Calculated properties

| Formula | Space group | Theory | Result |
|---|---|---|---|
| Na₅UO₆ | C2/m, monoclinic | DFT-r2SCAN | U–O nearest-neighbor distance 2.04 Å; Na–O nearest-neighbor distance 2.33 Å |
| Tl₂Ni₃S₄ | Fmmm, orthorhombic | DFT-r2SCAN | Ni–S nearest-neighbor distance 2.20 Å; Tl–S nearest-neighbor distance 3.37 Å |
| C₁₃H₁₇Cl₂N₅O₂Pt | P-1, triclinic | r2SCAN+rVV10 | O–H nearest-neighbor distance 0.99 Å; N–H nearest-neighbor distance 1.05 Å; C–H nearest-neighbor distance 1.08 Å; distance between nearest nitrogen atoms 1.33 Å; C–N nearest-neighbor distance 1.35 Å; Pt–N nearest-neighbor distance 1.96 Å |
| CaNiAuSi2 | I-4m2 | DFT-r2SCAN | distance between nearest silicon atoms 2.38 Å; Au–Si nearest-neighbor distance 2.44 Å; Ni–Si nearest-neighbor distance 2.44 Å; Ca–Si nearest-neighbor distance 3.16 Å |
| CaY₂Ag₃In₃ | Amm2, orthorhombic | DFT-r2SCAN | Ag–In nearest-neighbor distance 2.85 Å; Y–Ag nearest-neighbor distance 3.09 Å; Ca–Ag nearest-neighbor distance 3.11 Å |
| Hf₈Sb₂As | C2/m, monoclinic | DFT-r2SCAN | Hf–As nearest-neighbor distance 2.66 Å; distance between nearest hafnium atoms 2.92 Å; Hf–Sb nearest-neighbor distance 2.92 Å |
| Ti₂V₂Al | I4/mmm, tetragonal | DFT-r2SCAN | distance between nearest vanadium atoms 2.62 Å; Ti–V nearest-neighbor distance 2.70 Å; Ti–Al nearest-neighbor distance 2.78 Å |
| LaAlGeO₅ | C2/c, monoclinic | DFT-r2SCAN | Ge–O nearest-neighbor distance 1.75 Å; Al–O nearest-neighbor distance 1.82 Å; La–O nearest-neighbor distance 2.34 Å |
| Ta₃Mo₂Pt | P4/mmm, tetragonal | DFT-r2SCAN | Ta–Mo nearest-neighbor distance 2.73 Å; Ta–Pt nearest-neighbor distance 2.82 Å |
| Cu₃(SeO₃)₂Br₂ | C2/m, monoclinic | r2SCAN+U+rVV10 | Se–O nearest-neighbor distance 1.67 Å; Cu–O nearest-neighbor distance 1.92 Å; Cu–Br nearest-neighbor distance 2.38 Å |
| Cs₃Y₂BiSe₆ | C2/m, monoclinic | r2SCAN+rVV10 | Y–Se nearest-neighbor distance 2.89 Å; Bi–Se nearest-neighbor distance 2.96 Å; Cs–Se nearest-neighbor distance 3.53 Å |
| Hf₃CoPd₂Al₃ | P-62m, hexagonal | DFT-r2SCAN | Co–Al nearest-neighbor distance 2.45 Å; Pd–Al nearest-neighbor distance 2.72 Å; Hf–Co nearest-neighbor distance 2.78 Å |
| MgMoRu2 | P4/mmm | DFT-r2SCAN | Mo–Ru nearest-neighbor distance 2.63 Å; Mg–Ru nearest-neighbor distance 2.73 Å |
| CuScS₂ | C2/m, monoclinic | DFT-r2SCAN | Cu–S nearest-neighbor distance 2.23 Å; Sc–S nearest-neighbor distance 2.55 Å |
| AuSnAs | C2, monoclinic | r2SCAN+rVV10 | distance between nearest arsenic atoms 2.46 Å; Au–As nearest-neighbor distance 2.52 Å; Sn–As nearest-neighbor distance 2.65 Å |
| CuZn | C2/m, monoclinic | DFT-r2SCAN | Cu–Zn nearest-neighbor distance 2.54 Å |
| NaYSiS₄ | P2₁, monoclinic | DFT-r2SCAN | Si–S nearest-neighbor distance 2.09 Å; Y–S nearest-neighbor distance 2.74 Å; Na–S nearest-neighbor distance 2.89 Å |
| La₈CuGa₂ | C2/m, monoclinic | DFT-r2SCAN | La–Cu nearest-neighbor distance 3.02 Å; La–Ga nearest-neighbor distance 3.17 Å |
| CuMn₄PaS₈ | R3m, rhombohedral | DFT-r2SCAN | Cu–S nearest-neighbor distance 2.30 Å; Mn–S nearest-neighbor distance 2.36 Å; Pa–S nearest-neighbor distance 2.64 Å |
| Sr₂VMoO₆ | P2/m, monoclinic | r2SCAN+U | Mo–O nearest-neighbor distance 1.90 Å; V–O nearest-neighbor distance 1.96 Å; Sr–O nearest-neighbor distance 2.71 Å |
| Sc11Mg9Ni4 | Cmmm | DFT-r2SCAN | Sc–Ni nearest-neighbor distance 2.57 Å; Mg–Ni nearest-neighbor distance 2.93 Å; Sc–Mg nearest-neighbor distance 2.99 Å |
| SrCu₄As₃ | P4/mmm, tetragonal | DFT-r2SCAN | Cu–As nearest-neighbor distance 2.46 Å; Sr–As nearest-neighbor distance 3.25 Å |
| KLiPuBr₆ | P-31c, trigonal | r2SCAN+rVV10 | Li–Br nearest-neighbor distance 2.73 Å; Pu–Br nearest-neighbor distance 2.76 Å; K–Br nearest-neighbor distance 3.21 Å |
| Zr₃VS₈ | R-3m, rhombohedral | r2SCAN+rVV10 | V–S nearest-neighbor distance 2.43 Å; Zr–S nearest-neighbor distance 2.54 Å |
| BaAl₅ | P6/mmm, hexagonal | DFT-r2SCAN | distance between nearest aluminum atoms 2.75 Å; Ba–Al nearest-neighbor distance 3.41 Å |
| V3Ru | Fm-3m | DFT-r2SCAN | V–Ru nearest-neighbor distance 2.57 Å; distance between nearest vanadium atoms 2.57 Å |
| Na₇BiO₆ | C2/m, monoclinic | DFT-r2SCAN | Bi–O nearest-neighbor distance 2.15 Å; Na–O nearest-neighbor distance 2.29 Å |
| Cr₄CoIr₃ | I4/mmm, tetragonal | DFT-r2SCAN | Cr–Co nearest-neighbor distance 2.62 Å; Cr–Ir nearest-neighbor distance 2.62 Å |
| YScIr | P-62m, hexagonal | DFT-r2SCAN | Sc–Ir nearest-neighbor distance 2.70 Å; Y–Ir nearest-neighbor distance 2.95 Å |
| Ba2Au7Zn12 | P-6 | DFT-r2SCAN | Au–Zn nearest-neighbor distance 2.54 Å; distance between nearest zinc atoms 2.68 Å; Ba–Zn nearest-neighbor distance 3.33 Å |
| Hf₆GaP₂ | P-62m, hexagonal | DFT-r2SCAN | Hf–Ga nearest-neighbor distance 2.63 Å; Hf–P nearest-neighbor distance 2.70 Å |
| vanadia (V₂O₅) | C2/m, monoclinic | r2SCAN+rVV10 | V–O nearest-neighbor distance 1.58 Å |